First-principles data

DFT-r2SCAN predicts that an H atom (neighbours Ga at 1.67 Å (which has 3 O), Ga at 1.90 Å (2 O); nearest O at 2.66 and 2.75 Å) at an O vacancy holding one H (charge 0; as H on metal; the missing O was bonded to 2 Ga and 1 Zn; nearest metals Ga at 2.1 Å, Ga at 2.5 Å, Zn at 2.7 Å, Ga at 3.4 Å and In at 3.4 Å) in amorphous InGaZnO4 of low density (5.24 g/cm³) (remark: a learned potential made the glass; this form is never the stable one in HSE06) has a net s spin on the atom (in its PAW sphere) of 0.013 electrons. HSE06 on r2SCAN geometries predicts that an H atom (neighbours Ga at 1.65 Å (which has 4 O), In at 2.29 Å (5 O); nearest O at 2.63 and 2.63 Å) at an O vacancy holding one H (charge 0; as H on metal; the missing O was bonded to 2 In and 2 Ga; nearest metals Ga at 2.0 Å, Ga at 2.0 Å, In at 2.5 Å, In at 2.5 Å and In at 3.5 Å) in amorphous 2:3:1 indium-gallium-zinc oxide (remark: a learned potential made the glass; this form is never the stable one in HSE06) has a net s spin on the atom (in its PAW sphere) of 0.022 electrons.